{"formula": "ReO3-type WO₃", "case": "neutral oxygen vacancy defect (Vac_O), tungsten-rich, 32 atoms/cell", "xc": "SCAN", "remark": "doubtful: it includes the strain energy of another functional's geometry", "formation enthalpy [eV]": 0.80}